Compound; Space group; Functional; Birefringence in the layer plane
triclinic Hg₂SCN; P1̄; derived from perturbation theory for the dielectric response (r2SCAN); 1.655
monoclinic ZrSe₂S; P2₁/m; derived from perturbation theory for the dielectric response (r2SCAN); 0.366